Simulation summary

## SrYAuS3 (Cmcm)
PET-OMat-S (machine-learned potential) results
enthalpy of formation: -1.6 eV per atom

## FrGe<sub>2</sub>F<sub>5</sub> (#139)
r²SCAN+SOC results
enthalpy of formation: -2.2 eV per atom

## CaAgSb (P63mc)
SCAN+rVV10 results
enthalpy of formation: -0.8 eV per atom

## BaSrRhNiO<sub>6</sub> (#216)
PBEsol results
enthalpy of formation: -1.6 eV per atom

## MgCdGe<sub>2</sub>Bi<sub>3</sub>As (#1)
HSE06 results
remark: doubtful: it includes the strain energy of another functional's geometry
enthalpy of formation: 0.0 eV per atom

## CdZn2S2Te (Imm2)
r2SCAN results
enthalpy of formation: -0.8 eV per atom

## Ca<sub>4</sub>Cd<sub>4</sub>SiGe<sub>3</sub> (#107)
SevenNet-0 (machine-learned potential) results
enthalpy of formation: -0.4 eV per atom

## La<sub>2</sub>BiAs (#166)
HSE06 results
remark: doubtful: it includes the strain energy of another functional's geometry
enthalpy of formation: -1.5 eV per atom